Computed values

GGA-PBEsol predicts that KCdIrH6 (F-43m) has an average volume per atom of 10 Å³ per atom.

GGA-PBEsol predicts that SnCSi6 (Pmm2) has a K_0 of 91 GPa.

LAK gives SrTiPd2Al (I-4m2) a density of electronic states g(E) within roughly 0.2 eV on either side of the Fermi level of 1.133 states/eV per atom.

HSE predicts that Co2Ga2Ge (P-3m1) has an average volume per atom of 13 Å³ per atom.

LDA predicts that RbHgBiBr5Cl (P1) (remark: doubtful: it includes the strain energy of another functional's geometry) has a mixing energy relative to RbHgBiBr6 and RbHgBiCl6 in the P312 structure of -1.984 meV atom⁻¹.

GGA-PBEsol predicts that ZrNiSi2 (P4/nmm) (keeping the TiNiSi2 lattice) has a phonon-limited basal-plane resistivity at 300 K of 13.91 μΩ-cm, a phonon-limited electrical resistivity ρ_c at 300 K of 23.78 μΩ-cm, an electron-phonon coupling strength λ of 0.236 and an electron MFP at 300 K of 8.730 nm.

HSE predicts that Al4SbN3 (P21) has a theoretical direct band gap of 2.503 eV.

GGA-PBEsol gives Ir2PdGa (P4/mmm) (remark: doubtful: the cell is unstable against strain in DFT) a C11 of 453.4 GPa, a C12 of 89.97 GPa, a C13 of 241.7 GPa, a C33 of 328.3 GPa and a C44 of 169.6 GPa.